Computed values

With r2SCAN meta-GGA, we obtain for tungsten bronze NaBa2Nb5O15 [No. 100] a formation energy per atom of -3.03 eV per atom. Calculations on BaMgAu2Sn [No. 119] with r2SCAN meta-GGA yield a formation energy per atom of -0.67 eV per atom. Calculations on MnPd2Au5 [No. 55] with r2SCAN meta-GGA yield a formation energy per atom of -0.23 eV per atom. With r2SCAN meta-GGA, we obtain for Li4Sm3Ge4 [No. 71] a formation energy per atom of -0.76 eV per atom.